DFT results

## tetragonal MnCsOSe in P4/nmm, No. 129
GGA-PBEsol results
remark: not the ground state
density of states within about 0.2 eV of the Fermi energy: 0.733 states/eV per atom
spin polarization near E_F: 98.30 %
largest atomic spin magnetic moment: 3.806 Bohr magnetons

## orthorhombic intermetallic AuCu4Mg3Zn in Fmm2, No. 42
optB86b-vdW results
density of states within about 0.2 eV of the Fermi energy: 0.292 states/eV per atom

## hexagonal intermetallic YAuPb in P63/mmc, No. 194, in the YCuPb lattice
HSE12s+SOC results
density of states within about 0.2 eV of the Fermi energy: 0.330 states/eV per atom

## L12 Pd3V
r2SCAN+SOC results
remark: doubtful: the cells may be in different spin or electronic states, so their differences needn't come from the stated change
density of states within about 0.2 eV of the Fermi energy: 1.187 states/eV per atom
largest atomic spin magnetic moment: 1.690 Bohr magnetons

## orthorhombic ordered Al0.5Ga0.5 in Cmcm, No. 63, in the AlSb lattice
GGA-PBEsol results
remark: doubtful
density of states within about 0.2 eV of the Fermi energy: 0.653 states/eV per atom
Fermi velocity averaged over the Fermi surface: 8.324 10⁵ m/s

## monoclinic TaNbWS6 (tantalum niobium tungsten sulfide) in Cm, No. 8
DFT-LDA results
remark: doubtful
density of states within about 0.2 eV of the Fermi energy: 0.331 states/eV per atom

## tetragonal intermetallic ZnGa3 in P4/mmm, No. 123, uniaxial [110] strain of +1.5%
AM05 results
density of states within about 0.2 eV of the Fermi energy: 0.400 states/eV per atom
Fermi velocity averaged over the Fermi surface: 11.83 10⁵ m/s

## rhombohedral CsTmO2 (cesium thulium oxide) in R-3m, No. 166, in the RbTmO2 lattice
AM05+U results
density of states within about 0.2 eV of the Fermi energy: 1.057 states/eV per atom
Fermi velocity averaged over the Fermi surface: 0.635 10⁵ m/s
spin polarization near E_F: -100 %
largest atomic spin magnetic moment: 1.833 Bohr magnetons

## tetragonal intermetallic Sc4RuCo in I422, No. 97, under an applied pressure of 8 GPa
HSE results
density of states within about 0.2 eV of the Fermi energy: 0.651 states/eV per atom

## monoclinic FeV2S6 (iron vanadium sulfide) in C2/m, No. 12
optB88-vdW results
remark: doubtful
density of states within about 0.2 eV of the Fermi energy: 0.405 states/eV per atom

## tetragonal intermetallic YTi2Co2 in I4/mmm, No. 139
TM results
density of states within about 0.2 eV of the Fermi energy: 0.836 states/eV per atom

## cubic Na2TaBr6 (sodium tantalum bromide) in Fm-3m, No. 225
DFT-LDA results
density of states within about 0.2 eV of the Fermi energy: 0.829 states/eV per atom